We ran PBEsol ΔSCF on r2SCAN+rVV10 geometries on a C atom (in C5HF6O2; bonded to 3 F and C; one of 2 alike) of reacted hexafluoroacetylacetone (enol) (split into C5HF6O2 (on Hf) and H (on O)) on aminated m-HfO2(001) with 3.8 bridging NH2/nm² and 3.8 bridging OH/nm² (θ = 0.95 nm⁻²) (remark: its lab check passed, but had no case like this; the surface is metastable, as it has a lower form; other products may be lower; less sure, as electrons probably drifted into a level that the hole pulls down) and found that its EB(C 1s) (adsorbate-free surface E_vac = 0, calibrated to one experimental line) is 296.55 eV.